Calculated properties

r2SCAN+rVV10 run on Cu2HgGeTe2Se2 (001) surface (C2) finished: γ_surf = 0.5 J/m^2